Computed values

At the HSE06-D3(BJ)//r2SCAN+rVV10 with a CCSD(T) cluster correction level, the reaction SnH2* → Sn* + H2(g) (elimination from an adsorbed fragment; the group's H leaves with one of its own H atoms) bridging neighbouring atoms of two dimers in one row (Si and Si) on otherwise H-covered Si(001)-2×1 (2.36 nm² cell) (remark: not checked against measurements) shows an activation barrier of 1.72 eV and a reverse barrier (from the adsorbed products) of 1.24 eV. According to r2SCAN+rVV10, the etch step (*O)2SiCl2 + HCl(g) → (*O)SiCl3 + *OH (HCl breaking the Si-O back bond; once the site has reacted with 1 HCl) on amorphous SiO₂ surface with a coverage of 4.1 OH/nm² (at the Si that starts bonded to O at 1.60, O at 1.61, Cl at 2.03 and Cl at 2.04 Å, whose 1.61 Å bond breaks, 1.45 nm² cell) (remark: this method missed its lab check on barriers; one patch of a glass that a learned potential made; one site of one small amorphous model; the surface is metastable, as it has a lower form) has an activation barrier (from the adsorbed state) of 1.39 eV, a transition-state energy (relative to the separated reactants) of 0.99 eV and a reverse barrier of 1.12 eV.